crystal	symmetry	system	theory	remark	result
In3Sc2N5	C2/m	+1% uniaxial strain along [001]	PBEsol	-	direction-averaged hole mass mh (harmonic mean) 0.443 m0; E_strained − E_unstrained 1.139 meV atom⁻¹; uniaxial stress σ (positive in tension) 3.223 GPa
delafossite InCuO2	-	strained +3.38% in shear between [0001] and [11-20]	r2SCAN	doubtful	direction-averaged hole mass mh (harmonic mean) 3.123 m0
C5H10CdN4O4S2	P212121	at p = 6 GPa	vdW-DF-cx	doubtful	direction-averaged hole mass mh (harmonic mean) 3.386 m0
Ag2InAsS4	I-4	-	mTASK	-	direction-averaged hole mass mh (harmonic mean) 3.494 m0
Ca3Lu3As2PS3	Cm	-	r2SCAN+D3(BJ)	-	direction-averaged hole mass mh (harmonic mean) 0.362 m0
K3Li2Nb5O15	P4/mbm	-	PBEsol	-	direction-averaged hole mass mh (harmonic mean) 1.978 m0
GeS2	Ibam	-	PBEsol	-	direction-averaged hole mass mh (harmonic mean) 2.052 m0
ordered Ba0.5Ca0.5TiO3	Amm2	-3% (010) biaxial strain	r2SCAN	-	direction-averaged hole mass mh (harmonic mean) 1.216 m0; E_strained − E_unstrained 26.15 meV atom⁻¹; mean in-plane stress σ∥ (positive = tensile) -11.87 GPa
CoZnCsH6	P312	-	PBEsol	doubtful	direction-averaged hole mass mh (harmonic mean) 2.619 m0
NbCl5	P63/mmc	-	r2SCAN+D3(BJ)	doubtful	direction-averaged hole mass mh (harmonic mean) 4.338 m0
ordered Sr0.25Ba0.75TiO3	Amm2	-	r2SCAN	doubtful	direction-averaged hole mass mh (harmonic mean) 1.218 m0
C8H4N2	P21/c	at p = 4.5 GPa	non-SCC DFTB+LJ (tight binding)	-	direction-averaged hole mass mh (harmonic mean) 2.907 m0